{"formula": "BaSrZrTaO6", "sg": "F-43m", "xc": "AM05", "average DOS within approximately ±0.4 eV of the Fermi level [states/eV per atom]": 0.188}
{"formula": "Ba5V5O14", "sg": "P-3m1", "case": "C_O (2-fold site), 1 in 14", "xc": "r2SCAN", "substitutional energy [eV]": 6.29}
{"formula": "SrPd2P4", "sg": "I4/mmm", "xc": "MACE-MPA-0 (machine-learned potential)", "E_f [eV per atom]": -0.63}
{"formula": "ordered Sc0.5Ga0.5N", "sg": "Cm", "case": "(010)-oriented surface, 5.1 Å film", "xc": "SG4", "electron affinity χ [eV]": 2.65}
{"formula": "CaLa6Te8", "sg": "I4/mmm", "case": "neutral Ca interstitial, 30-atom cell", "xc": "HSE06", "average DOS within approximately ±0.4 eV of the Fermi level [states/eV per atom]": 0.418}
{"formula": "Mn3Co", "sg": "P63/mmc", "case": "(0001)-oriented surface, 7.8 Å film", "xc": "LDA", "remark": "doubtful: it includes the strain energy of another functional's geometry", "surface formation energy [J m-2]": 3.36}
{"formula": "Cu6BiAsS8", "sg": "F-43m", "xc": "PBEsol", "average DOS within approximately ±0.4 eV of the Fermi level [states/eV per atom]": 0.502, "energy of mixing ΔE_mix (reference states: Cu3AsS4 and Cu3BiS4, both in space group P-43m) [meV per atom]": 12.15}
{"formula": "Hf2TiAl3", "sg": "P63/mmc", "case": "(10-10)-oriented surface, 13.9 Å film", "xc": "HLE17", "theoretical band gap Eg [eV]": 0.00}